LaLiH2F2 in R3m, at 8 GPa by AM05 → computed band gap 2.56 eV
Zn2InGaO5 in P63/mmc by RPBE (remark: doubtful: it includes the strain energy of another functional's geometry) → energy of formation -1.45 eV/atom